Simulation summary

Task: estimate the LAK on r2SCAN geometries result for a Zn atom (bonded to 4 O; 2.96 Å from the defect) at interstitial H (charge -1; as H on metal; nearest metals Ga at 1.5 Å, Ga at 2.8 Å, Zn at 3.0 Å, Ga at 3.1 Å and Zn at 3.7 Å) in low-density a-InGaZnO4 model with ρ = 5.24 g·cm⁻³ (remark: such values missed their lab check; a learned potential made the glass; usually not the lowest form at this charge).
Answer: QCC C_Q for Zn-67 32.8 MHz